DFT results

PBEsol run on α-cristobalite SiO2(101) with a single-silanol density of 4.9 nm⁻², band of the antisymmetric N-C stretch of CH2 bonded to C and N (mixed with the rock of CH3 bonded to C; 3 modes per cell) at the reacting site after the step O-H* + Hf(NEt2)4 → O-Hf(NEt2)3* + HNEt2, 1.6 nm² cell (remark: not checked against measurements; the product may have lower forms) finished: I_IR per cell (E ⊥ surface) = 25 km/mol
PBEsol run on 2×1-reconstructed (100) face of silicon with one hydrogen atom chemisorbed on every dimer atom, band of the bend of SiH bonded to three Si (2 modes per cell) at the reacting site before the step Si-H* + AlMe3 → Si-AlMe2* + CH4, 1.2 nm² cell (remark: not checked against measurements) finished: I_IR per cell (E ⊥ surface) = 0.1 km/mol